When the etch step (*Si)2SiCl2 + Br(g) → (*Si)SiBrCl2 + *Si• (Br• breaking the Si-Si back bond; once the site has reacted with 1 Cl2) on Si(100)-(2×1), with one Cl on each dimer atom (1.18 nm² cell) is calculated with r2SCAN+rVV10 (remark: includes the strain of a crowded layer; without the halogen atom's spin-orbit coupling), the zero-point contribution to the energy of the transition state above the separated reactants is 0.00 eV and the zero-point correction to the adsorption energy before reaction is 0.01 eV.
When the reaction Ge-Se + NH3 → Ge-NH2 + H-Se of one molecule with one Ge-Se bond in amorphous GeSe2 (at one 2.4 Å bond picked as typical, with the attacked Ge bonded to 4 Se, and the leaving Se to 2 Ge at an angle of 101° to the bond) is calculated with r2SCAN+rVV10 (remark: a learned potential made the glass; the highest of 2 saddles; a higher saddle may lie on the way), the zero-point correction to E_TS, with the free gas and the empty glass as reference is -0.03 eV.